## monoclinic HfO2, (Lu_Hf + Lu_Hf) complex
HSE06 hybrid DFT results
binding energy E_b (> 0 is attractive) for (Lu_Hf–Lu_Hf) (q = -2) from Lu_Hf (q = -1) + Lu_Hf (q = -1): -0.19 eV